Simulation summary

gaseous Sb(SiH3)3, name: tris(silyl)antimony by ωB97X-D3(BJ) => distance between the central Sb atom and a coordinating Si atom 2.527 Å, Si–Sb–Si valence angle 88 degrees
gaseous Sb(SiMe3)⁺, doublet, rearranged, cation of: (trimethylsilyl)antimony by ωB97X-D3(BJ) => Sb-Si internuclear distance 2.413 Å